Q: What does r²SCAN give for a neutral Ta vacancy (V_Ta) in monoclinic Ru5Ta (space group C2/c, #15) (36-atom host supercell, Ru-rich regime)?
A: The defect formation enthalpy ΔHf is 3.0 eV.

Task: estimate the N12 result for a neutral Pt vacancy (next to 3 Ag and 9 Pt) in Pt3Ag (space group P-6m2) (36-atom cell, Pt-rich) (remark: doubtful: it includes the strain energy of another functional's geometry).
Answer: defect formation enthalpy ΔHf 1.7 eV